Computed values

| Crystal | Case | Functional | mag. moment on the H (atomic spheres, 2.21 fs) [μB] | mag. moment on the H (atomic spheres, 4.99 fs) [μB] | mag. moment on the H (atomic spheres, 8.91 fs) [μB] | mag. moment on the H (atomic spheres, 14.12 fs) [μB] |
|---|---|---|---|---|---|---|
| (110)-oriented Ge slab with each top Ge atom singly terminated by H | recoil ejection of H from the surface, kick along the outward normal to the H atom, which has 1 H-Ge bond to the surface and is outermost, 1.36 nm² cell at 0 K, one trajectory after a recoil of 3.397 eV | r2SCAN molecular dynamics | 0.00 | 0.00 | 0.31 | 0.35 |